Simulation summary

When CaNi4O8 in R-3m is calculated with HSE06 hybrid DFT, the calculated bandgap is 1.6 eV.

When Mg3Ti2 in R-3m, no. 166 (constrained to the Mg3Hf2 lattice) is calculated with r2SCAN meta-GGA, the ⟨dNN⟩ is 3.036 Å and the avg. NN distance at the Ti site (12 neighbors) is 3.095 Å.

We ran LDA (VWN) on FeNiPd2P2 in P-4m2, no. 115 and found that its density of states within about 0.4 eV of the Fermi energy is 0.314 states/eV per atom.

We ran PET-MAD-S 1.6 (machine-learned potential) on Ga4Al3NSb6 in R3m, no. 160 (remark: without LO-TO splitting) and found that its top zone-centre optical mode is 615 cm^-1.

We ran GGA-PBEsol on Rb2In2SiGe3O12 in P1 (on the lattice of K2In2SiGe3O12) and found that its low-frequency dielectric constant is 8.

When In3Al2As4Sb in R3m is calculated with GFN1-xTB (tight binding), the lowest zone-center optical phonon frequency (negative if imaginary) is -37.99 cm^-1.

We ran r2SCAN meta-GGA on ordered Cs0.5Rb0.5CaBi in P4mm, no. 99 and found that its formation energy is -0.9 eV atom⁻¹.

When BaCF in C2/m is calculated with SevenNet-l3i5 (machine-learned potential), the volume per atom is 23 Å³ per atom.

We ran r2SCAN meta-GGA on SiC in Imm2, no. 44 and found that its a-axis length is 3.068 Å, its b lattice parameter is 5.636 Å, its unit-cell parameter c is 5.221 Å, its theoretical density is 2.950 g/cm3, its ⟨dNN⟩ is 1.753 Å and its minimum distance from C to its nearest neighbors is 1.627 Å. In experiments on SiC (4H, P63mc), the density is 3.2 g/cm³.

We ran GGA-PBEsol on CaCu2Al in P63/mmc, no. 194 (constrained to the BaCu2Al lattice) and found that its resistivity ρ at 300 K is 14 micro-ohm cm.

We ran r2SCAN meta-GGA on Li2HgSiS2Se2 in C2 and found that its volume per atom is 22 Å³ per atom.

When MnGa2 in P4/mmm, no. 123 is calculated with HSE06 hybrid DFT, the calculated bandgap is 0.0 eV.

When zinc-blende BeS (-1% equibiaxial strain in (111)) is calculated with PBEsol on HSE06 bands + spin-orbit coupling, the orientation-averaged electron mobility at 300 K is 566.2 cm²/(V s), the electron mobility at 300 K averaged over directions in the strained plane is 560.9 cm²/(V s), the electron mobility perpendicular to the strained plane at 300 K is 576.8 cm²/(V s), the directionally averaged hole mobility at 300 K is 176.2 cm²/(V s), the hole mobility at 300 K averaged over directions in the strained plane is 221.5 cm²/(V s) and the mobility of holes along the normal to the strained plane at T = 300 K is 85.52 cm²/(V s).

When ZnAl2Se4 in I-42m (+2% biaxial strain in the (110) plane) is calculated with HSE06 hybrid DFT (remark: without LO-TO splitting), the top zone-centre optical mode is 406 cm^-1.

When Sn4TiS4Se6 in P3m1, no. 156 (+0.75% equibiaxial strain in (0001)) is calculated with HISS, the calculated minimum direct band gap is 1.591 eV.

We ran HSE06 hybrid DFT on La5ScIn2N2 in I4/mmm and found that its volume per atom is 25 Å³ per atom.